DFT results

When Ti3ZrO8 in P-42m is calculated with evGW@r2SCAN, the calculated band-gap energy is 4.76 eV.
When MoRu5TaW in Cm is calculated with r2SCAN meta-GGA, the E_f is -0.08 eV atom⁻¹.